Task: estimate the r²SCAN result for intermetallic LaRh₃Pd₂ in P6/mmm.
Answer: electric field gradient (EFG) Vzz at palladium nuclei -4.17 ×10²¹ V/m², EFG asymmetry parameter η at the Pd site 0.00, absolute value of eQV_zz/h at the palladium nucleus 66.6 MHz and position of the highest-frequency peak in the palladium NQR spectrum 20.0 MHz

Q: What does r²SCAN+rVV10 give for C₁₂H₁₀Eu₂O₁₆ in P-1?
A: The energy separation between the spin-up and spin-down valence band maxima is 0.07 eV and the conduction band edge splitting ΔEc between spin channels is 3.17 eV.

Q: What does r²SCAN give for SrZrSiO₅ in C2/c?
A: The occupation n_4d per Zr atom is 1.7, the band center ε_4d − E_VBM of occupied Zr states is -2.81 eV, the occupation n_3p per Si atom is 0.9, the band center ε_3p − E_VBM of occupied Si states is -3.76 eV, the occupation n_2p per O atom is 5.1 and the band center ε_2p − E_VBM of occupied O states is -1.98 eV.

Task: estimate the r²SCAN+rVV10 result for NpZrS4 in C2/m.
Answer: electron effective mass parallel to the layers 2.0 m_0, conduction-band density-of-states effective mass 2.3 m_0, conduction-band effective DOS at 300 K 9e+19 cm^-3, ΔE to next CB (same spin) 0.02 eV, mh 4.4 m_0 and in-plane effective mass of holes 3.5 m_0